Calculated properties

K₂Sb₂STe₃ (P1, #1) by r²SCAN → mean electron mass 0.41 electron masses
Fr₂NbSeBr₅ (I4mm, #107) by PBEsol → mean electron mass 1.33 electron masses
Li₂H₆S₃O (Cm, #8) by r2SCAN+D3(BJ) → mean electron mass 0.61 electron masses
Hf₃Zr₂S₂Se₈ (Cm, #8) by r2SCAN+D3(BJ) (remark: doubtful) → mean electron mass 0.52 electron masses
ScOCl (Pmmn), sheet, 3 layers by LDA → mean electron mass 1.15 electron masses
SnPtS₂Se₂ (Cm, #8) by LDA → mean electron mass 0.38 electron masses
gallium aluminum selenide GaAlSe₃ (R3c, #161) by TASK → mean electron mass 0.13 electron masses
InGa₃P₃As (Pm, #6) by PBEsol+D3(BJ) → mean electron mass 0.09 electron masses
cobalt(III) chloride (CoCl₃) (R-3, #148), free-standing 2D crystal, number of layers: 1 by LDA (remark: doubtful) → mean electron mass 8.34 electron masses
Cu₂SiS₃ (Imm2, #44) by MS0 → mean electron mass 0.42 electron masses
Zn₄In₂AsPN₈ (Pm, #6) by PBEsol → mean electron mass 0.19 electron masses
SrCaSnO4 (Cmcm) by PBEsol → mean electron mass 0.36 electron masses